DFT results

amorphous InGaZnO4 (cooled at 270 K/ps), O atom (bonded to 1 In and 2 Ga; 3.45 Å from the defect) at interstitial H (charge +1; as a hydroxyl; nearest metals Zn at 2.6 Å, In at 2.6 Å, In at 2.7 Å, Ga at 3.4 Å and Ga at 3.4 Å) by HSE06 on r2SCAN geometries (remark: such values missed their lab check; a learned potential made the glass) → quadrupole coupling C_Q of ¹⁷O 5.17 MHz